First-principles data

1. AgReTaTi (P4/nmm): r2SCAN formation enthalpy -0.10 eV/atom
2. Sm4IrGa12 (Im-3m): r2SCAN cell volume per atom 19.0 Å^3/atom
3. LiP$_{15}$Si$_9$W$_4$ (Cmc2$_1$), no spin: r2SCAN+rVV10 cell volume per atom 18.7 Å^3/atom
4. Pb4Al6O13 (I-43m): HSE06 theoretical minimum direct energy gap 3.72 eV
5. Fe$_2$MnSi (P4$_2$/mmc): r2SCAN ρ 6.91 g/cc, E$_{compound}$ − E$_{competing}$ phases 118 meV per atom, E$_{coh}$ per atom 4.45 eV/atom, total DOS at the Fermi energy 0.72 per eV per atom
6. LiIn2Al2Sb3Te2 (I-4m2): r2SCAN+rVV10 formation enthalpy -0.43 eV/atom
7. MgMn$_2$O$_{12}$Si$_4$ (P$\bar{1}$): r2SCAN+U+rVV10 E$_{exf}$ 15.2 meV/Å²
8. CsCuMgTe$_2$ (Cmme): r2SCAN cell volume per atom 32.0 Å^3/atom
9. As$_4$Cu$_6$Li$_4$Mg$_2$S$_{13}$ (I$\bar{4}$2m): HSE06 net magnetization 0.00 Bohr magnetons per atom
10. (10$\bar{1}$2)-oriented CsSc$_2$Te$_2$Th surface (P$\bar{3}$m1): r2SCAN specific surface energy 0.10 J m⁻²
11. Ni$_2$Si (P$\bar{6}$2m): r2SCAN bulk modulus B 216 GPa; vs experiment: Ni2Si (orthorhombic Pbnm, Pnma): bulk modulus 147 GPa (x-ray diffraction)
12. InSbSe$_3$ (P321): r2SCAN+rVV10 net magnetization 0.00 Bohr magnetons per atom
13. Cr$_{18}$Si$_5$O$_{33}$(CH$_3$)$_5$(BO$_3$) (P3): r2SCAN+U+rVV10 shear modulus G 28 GPa, Young's modulus of elasticity 67 GPa
14. B$_9$Li$_2$N$_9$Se$_8$Sn$_4$ (P3m1): r2SCAN+rVV10 shear modulus G 39 GPa, Young's modulus of elasticity 99 GPa
15. BCuIr (Fdd2), slab: large: r2SCAN ΔE$_{ads}$(NH$_3$) at the r²SCAN level -1.32 eV
16. Mg4As2Te (Fd-3m): r2SCAN cell volume per atom 26.3 Å^3/atom
17. MoNi$_2$P$_4$W (Pmmn): r2SCAN ρ 8.07 g/cc, E$_{compound}$ − E$_{competing}$ phases -2 meV per atom, E$_{coh}$ per atom 5.12 eV/atom, total DOS at the Fermi energy 0.25 per eV per atom
18. Na4ZnTeO6 (C2/m): HSE06 net magnetization 0.00 Bohr magnetons per atom
19. IrNb$_5$Tc$_4$ (P4/mmm): r2SCAN theoretical VBM–CBM gap 0.00 eV
20. C$_6$Sc$_6$U (P1): r2SCAN bulk modulus B 125 GPa
21. (10$\bar{1}$2)-oriented As$_2$MgZr surface (P6$_3$mc): r2SCAN specific surface energy 0.93 J m⁻²
22. AlN$_6$W$_3$ (P6$_3$/mcm): r2SCAN cell volume per atom 10.9 Å^3/atom
23. As$_4$Ca$_2$GeLi$_2$Zn (C2/m): r2SCAN cell volume per atom 21.1 Å^3/atom
24. Sc6Ta2C7 (P4332): r2SCAN formation enthalpy -0.70 eV/atom